Calculated properties

| Compound | System | Method | Remark | Result |
|---|---|---|---|---|
| reaction CH* → C* + H* on Si-terminated HfSi(210) (axes b < c < a) | - | harmonic transition-state theory on optB88-vdW//rev-vdW-DF2 | the same calculation in rev-vdW-DF2 missed its lab check on barriers; the surface itself rearranges | log10 kb (s⁻¹ per site, unit coverages) at 300 °C 4.8 |
| the reaction SiHSiH* → 2 SiH* on Rh(100) | - | harmonic transition-state theory on r2SCAN+rVV10//rev-vdW-DF2 | the same calculation in rev-vdW-DF2 missed its lab check on barriers | log10 kb (s⁻¹ per site, unit coverages) at 300 °C 1.6 |
| reaction H2* + I* → HI* + H* on Al-terminated Al3Ta(110) precovered with 6.5 I per nm² | slab area 1.4 × 10⁻¹⁴ cm² per cell | harmonic transition-state theory on rev-vdW-DF2 | this method missed its lab check on clean surfaces' barriers; the surface itself rearranges; the layer rearranges into a lower form than its reference; the layer has a lower arrangement that the search missed; the layer rearranges into a higher form than its reference, and a lower one may exist; only an estimate, as no saddle converged | log10 kb (s⁻¹ per site, unit coverages) at 300 °C 2.6 |
| the reaction MoO2Cl2* + Si* → MoO2Cl* + SiCl* on Si-terminated Mo3Si(110) precovered with 11.8 O per nm² | 1.35 nm² cell | harmonic transition-state theory on RPBE//rev-vdW-DF2 | the surface itself rearranges; the layer rearranges into a higher form than its reference, and a lower one may exist; an adsorbed state may be short-lived; the layer has a lower arrangement that the search missed; the barrier may be too high, as the path starts above the reactants' lowest state | log10 kb (s⁻¹ per site, unit coverages) at 300 °C -32.4 |
| the reaction N2H4* → NH2NH* + H* on Mo(110) precovered with 4.5 N(CH3)2 per nm² | 1.12 nm² cell | harmonic transition-state theory on RPBE//rev-vdW-DF2 | the layer rearranges into a higher form than its reference, and a lower one may exist | log10 kb (s⁻¹ per site, unit coverages) at 300 °C -4.2 |
| dissociation of cyclo[C(CH3)CH(SiI2)CHCHCH]* into cyclo[C(CH3)CH(SiI)CHCHCH]* and I* on Sc/Si-terminated ScSi(010) (c < a < b setting) | - | harmonic transition-state theory on optB88-vdW//rev-vdW-DF2 | the same calculation in rev-vdW-DF2 missed its lab check on barriers; an adsorbate has partly split | log10 kb (s⁻¹ per site, unit coverages) at 300 °C 9.1 |
| dissociation of adsorbed TaCl into adsorbed Ta and Cl on Si-terminated TaSi2(10-12) precovered with 5.2 Cl per nm² | slab area 1.53 × 10⁻¹⁴ cm² per cell | harmonic transition-state theory on rev-vdW-DF2 | this method missed its lab check on clean surfaces' barriers; the surface itself rearranges; the barrier may be too high, as the path starts above the reactants' lowest state; the saddle has no imaginary mode on a rigid slab; the layer rearranges into a higher form than its reference, and a lower one may exist; the barrier may be too low, as DFT didn't follow the whole path | log10 kb (s⁻¹ per site, unit coverages) at 300 °C -4.5 |
| elementary step NH3(ads) + F(ads) → NH2(ads) + HF(ads) on D023-ZrAl3(110) (Al termination) | - | harmonic transition-state theory on optB88-vdW//rev-vdW-DF2 | the same calculation in rev-vdW-DF2 missed its lab check on barriers | log10 kb (s⁻¹ per site, unit coverages) at 300 °C 7.4 |
| reaction RuO(cymene)* → Ru(cymene)* + O* on Ru(10-15) precovered with 8.9 O per nm² | 1.69 nm² cell, cymene: p-cymene | harmonic transition-state theory on rev-vdW-DF2 | this method missed its lab check on clean surfaces' barriers; the layer rearranges into a lower form than its reference; the layer has a lower arrangement that the search missed; the search may have missed a lower arrangement of the layer | log10 kb (s⁻¹ per site, unit coverages) at 300 °C 3.4 |
| reaction SiH4* + Cl* → SiH3* + HCl* on Si-terminated PtSi(011) (axes b < a < c) precovered with 6.3 Cl per nm² | slab area 1.58 × 10⁻¹⁴ cm² per cell | harmonic transition-state theory on r2SCAN+rVV10//rev-vdW-DF2 | the same calculation in rev-vdW-DF2 missed its lab check on clean surfaces' barriers; the surface itself rearranges; only an estimate, as no saddle converged | log10 kb (s⁻¹ per site, unit coverages) at 300 °C 4.1 |
| Al(CH3)2ClF(ads) → Al(CH3)2Cl(ads) + F(ads) on RuAl(110) with mixed Al/Ru termination | - | harmonic transition-state theory on RPBE//rev-vdW-DF2 | only an estimate, as no saddle converged | log10 kb (s⁻¹ per site, unit coverages) at 300 °C 8.0 |
| SiHCl3* dissociation to SiHCl2* and Cl* on NiSi(010) with mixed Ni/Si termination (indexed with b < a < c) | - | harmonic transition-state theory on RPBE//rev-vdW-DF2 | - | log10 kb (s⁻¹ per site, unit coverages) at 300 °C 5.8; log10 γ at 300 °C, γ = reaction probability per gas-surface collision -8.0 |
| reaction Mo((CH3)3CN)2(N(CH3)2)2* → Mo((CH3)3CN)(N(CH3)2)2* + (CH3)3CN* on Si-terminated Mo5Si3(110) | - | harmonic transition-state theory on RPBE//rev-vdW-DF2 | - | log10 kb (s⁻¹ per site, unit coverages) at 300 °C -11.0; log10 γ at 300 °C, γ = reaction probability per gas-surface collision -34.2 |
| Cl loss from SiHCl3* to give SiHCl2* and Cl* on the Si-terminated (112) facet of tetragonal-phase MoSi2 already carrying 19.4 Mo adatoms per nm² | slab area 1.24 × 10⁻¹⁴ cm² per cell | harmonic transition-state theory on RPBE//rev-vdW-DF2 | the surface itself rearranges; the layer rearranges into a lower form than its reference; a pose with a barely broken bond is lower; an adsorbed state may be short-lived; no saddle was found on the path; further bonds break past the saddle | log10 kb (s⁻¹ per site, unit coverages) at 300 °C -19.5 |
| the reaction SiHCl3* → SiHCl2* + Cl* on Co/Si-terminated CoSi(100) precovered with 3.2 Me-amd per nm² | 1.56 nm² cell, Me-amd: N,N'-dimethylacetamidinate | harmonic transition-state theory on r2SCAN+rVV10//rev-vdW-DF2 | the same calculation in rev-vdW-DF2 missed its lab check on clean surfaces' barriers; the layer rearranges into a lower form than its reference; the layer has a lower arrangement that the search missed; the barrier may be too low, as DFT didn't follow the whole path; the slab's lower magnetic state isn't used | log10 kb (s⁻¹ per site, unit coverages) at 300 °C 1.4 |
| SiH2Cl–H bond-breaking step SiH3Cl* → SiH2Cl* + H* on Si-terminated CoSi2(111) with 6.3 CH2CHCH2 nm⁻² preadsorbed | slab area 1.12 × 10⁻¹⁴ cm² per cell | harmonic transition-state theory on r2SCAN+rVV10//rev-vdW-DF2 | the same calculation in rev-vdW-DF2 missed its lab check on clean surfaces' barriers; the surface itself rearranges; the layer rearranges into a higher form than its reference, and a lower one may exist; the barrier may be too high, as the path starts above the reactants' lowest state; the search may have missed a lower arrangement of the layer; a lower path may have been missed; DFT didn't follow the whole path | log10 kb (s⁻¹ per site, unit coverages) at 300 °C -0.6 |
| WOCl4* dissociation to WCl4* + O* over Si-precovered, Si-terminated tetragonal WSi2(112) (14.5 adatoms/nm²) | slab area 1.24 × 10⁻¹⁴ cm² per cell | harmonic transition-state theory on r2SCAN+rVV10//rev-vdW-DF2 | the same calculation in rev-vdW-DF2 missed its lab check on clean surfaces' barriers; the surface itself rearranges; an adsorbed state may be short-lived; the layer rearranges into a lower form than its reference; the barrier may be too high, as the path starts above the reactants' lowest state; the saddle has no imaginary mode on a rigid slab; the search may have missed a lower arrangement of the layer; further bonds break past the saddle | log10 kb (s⁻¹ per site, unit coverages) at 300 °C -4.2 |
| the reaction Al(CH3)3* → Al(CH3)2* + CH3* on Al/Ir-terminated IrAl(110) precovered with 9.8 F per nm² | 1.02 nm² cell | harmonic transition-state theory on RPBE//rev-vdW-DF2 | the surface itself rearranges; an adsorbed state may be short-lived; the layer rearranges into a higher form than its reference, and a lower one may exist; the layer has a lower arrangement that the search missed; the search may have missed a lower arrangement of the layer; may include a further rebuilding of the surface; an earlier saddle may be higher | log10 kb (s⁻¹ per site, unit coverages) at 300 °C -1.1 |
| reaction AlH(hfac)* → AlH* + hfac* on Al/Cu-terminated θ-CuAl2(101) | hfac: hexafluoroacetylacetonate | harmonic transition-state theory on optB88-vdW//rev-vdW-DF2 | the same calculation in rev-vdW-DF2 missed its lab check on barriers; the surface itself rearranges; the saddle has no imaginary mode on a rigid slab | log10 kb (s⁻¹ per site, unit coverages) at 300 °C 8.9 |
| the reaction Co(tmeda)(C2H5)Cl* → Co(tmeda)Cl* + C2H5* on Co(0001) | tmeda: tetramethylethylenediamine | harmonic transition-state theory on optB88-vdW//rev-vdW-DF2 | the same calculation in rev-vdW-DF2 missed its lab check on barriers; a pose with a barely broken bond is lower; the path may rise further; the barrier may be far too high, as the path may not begin at the reactant's lowest pose; only an estimate, as no saddle converged | log10 kb (s⁻¹ per site, unit coverages) at 300 °C -3.4 |
| decomposition of CH4* to CH3* + H* over Al/Co-terminated CoAl(110) in the presence of coadsorbed AlCl (4.4 nm⁻²) | slab area 0.91 × 10⁻¹⁴ cm² per cell | harmonic transition-state theory on optB88-vdW//rev-vdW-DF2 | the same calculation in rev-vdW-DF2 missed its lab check on clean surfaces' barriers | log10 kb (s⁻¹ per site, unit coverages) at 300 °C 5.5; log10 of the reactive sticking coefficient at 300 °C, neglecting site blocking by the layer -5.2 |
| reaction Ni(iPr-dad)2* + O* → Ni(CH3CH(CH3)NCHCHNC(CH3)CH3)(iPr-dad)* + OH* on Ni(111) | iPr-dad: 1,4-diisopropyl-1,4-diazabutadiene | harmonic transition-state theory on rev-vdW-DF2 | this method missed its lab check on barriers; close to its periodic image, so may depend on the cell's size | log10 kb (s⁻¹ per site, unit coverages) at 300 °C -2.7 |
| reaction Hf(cyclo[C(CH2)CHCHCHCH])(MeCp)* → Hf(MeCp)* + cyclo[C(CH2)CHCHCHCH]* on Hf/N-terminated HfN(100) | - | harmonic transition-state theory on rev-vdW-DF2 | this method missed its lab check on barriers; the barrier may be far too high, as the path may not begin at the reactant's lowest pose; DFT didn't follow the whole path | log10 kb (s⁻¹ per site, unit coverages) at 300 °C 6.2 |
| Ti(CH3)–Cl bond-breaking step Ti(CH3)Cl* → Ti(CH3)* + Cl* on Al-terminated Al3Ti(110) with 5.7 Al(CH3) nm⁻² preadsorbed | slab area 1.4 × 10⁻¹⁴ cm² per cell | harmonic transition-state theory on RPBE//rev-vdW-DF2 | an adsorbed state may be short-lived; the layer has a lower arrangement that the search missed; the barrier may be too high, as the path starts above the reactants' lowest state; the layer rearranges into a higher form than its reference, and a lower one may exist; the search may have missed a lower arrangement of the layer | log10 kb (s⁻¹ per site, unit coverages) at 300 °C 3.8 |
| the reaction Al(CH3)3Cl* → Al(CH3)3* + Cl* on W(110) | - | harmonic transition-state theory on optB88-vdW//rev-vdW-DF2 | the same calculation in rev-vdW-DF2 missed its lab check on barriers; only an estimate, as no saddle converged; further bonds break past the saddle | log10 kb (s⁻¹ per site, unit coverages) at 300 °C 11.5 |
| surface reaction SiHCl3* → SiHCl2* + Cl* on the silicon-terminated (111) face of C54-phase TiSi2 at an initial N(CH3)2 coverage of 3.7 per nm² | slab area 1.36 × 10⁻¹⁴ cm² per cell | harmonic transition-state theory on r2SCAN+rVV10//rev-vdW-DF2 | the same calculation in rev-vdW-DF2 missed its lab check on clean surfaces' barriers; the layer rearranges into a higher form than its reference, and a lower one may exist; the barrier may be too high, as the path starts above the reactants' lowest state; the surface itself rearranges; only an estimate, as no saddle converged | log10 kb (s⁻¹ per site, unit coverages) at 300 °C -0.2 |
| the reaction Al(CH3)3* → Al(CH3)2* + CH3* on Al/Sc-terminated Al3Sc(111) precovered with 4.3 N(CH3)2 per nm² | 1.16 nm² cell | harmonic transition-state theory on rev-vdW-DF2 | this method missed its lab check on clean surfaces' barriers; the saddle has no imaginary mode on a rigid slab; the layer rearranges into a higher form than its reference, and a lower one may exist; the barrier may be too low, as DFT didn't follow the whole path | log10 kb (s⁻¹ per site, unit coverages) at 300 °C 1.1; log10 of the reactive sticking coefficient at 300 °C, neglecting site blocking by the layer -10.8 |
| reaction Ni(EtCp)2* → Ni(cyclo[C(CHCH3)CHCHCHCH])(EtCp)* + H* on Al-terminated NiAl(100) | - | harmonic transition-state theory on r2SCAN+rVV10//rev-vdW-DF2 | the same calculation in rev-vdW-DF2 missed its lab check on barriers; a bond is so stretched that an adsorbate may be little more than its pieces | log10 kb (s⁻¹ per site, unit coverages) at 300 °C -23.4 |
| reaction SiH3Cl* → SiH3* + Cl* on Si-terminated MnP-type RhSi(011) (axes b < a < c) precovered with 4.4 PF3 per nm² | slab area 1.58 × 10⁻¹⁴ cm² per cell | harmonic transition-state theory on optB88-vdW//rev-vdW-DF2 | the same calculation in rev-vdW-DF2 missed its lab check on clean surfaces' barriers | log10 kb (s⁻¹ per site, unit coverages) at 300 °C -2.0; log10 of the reactive sticking coefficient at 300 °C, neglecting site blocking by the layer -13.2 |
| cleavage of Si3H8* into SiH3SiH2SiH2* and H* on CsCl-structured RuSi(110) with Ru/Si termination and 7.2 preadsorbed Cl per nm² | slab area 0.97 × 10⁻¹⁴ cm² per cell | harmonic transition-state theory on RPBE//rev-vdW-DF2 | the surface itself rearranges; the layer rearranges into a higher form than its reference, and a lower one may exist; the barrier may be too high, as the path starts above the reactants' lowest state; the saddle has no imaginary mode on a rigid slab; the saddle is mainly another motion than the bond's breaking | log10 kb (s⁻¹ per site, unit coverages) at 300 °C 13.1 |
| elementary step BH2OC(CF3)(CHC(CF3)(O))* → BHOC(CF3)(CHC(CF3)(O))* + H* over the Ir(100) slab | - | harmonic transition-state theory on r2SCAN+rVV10//rev-vdW-DF2 | the same calculation in rev-vdW-DF2 missed its lab check on barriers | log10 kb (s⁻¹ per site, unit coverages) at 300 °C -0.3; log10 γ at 300 °C, γ = reaction probability per gas-surface collision 0.0 |
| CH3CH2I(a) → C2H5(a) + I(a) on the Cu(111) facet | - | harmonic transition-state theory on RPBE//rev-vdW-DF2 | a structure isn't fully relaxed | log10 kb (s⁻¹ per site, unit coverages) at 300 °C 6.0; log10 γ at 300 °C, γ = reaction probability per gas-surface collision -7.5 |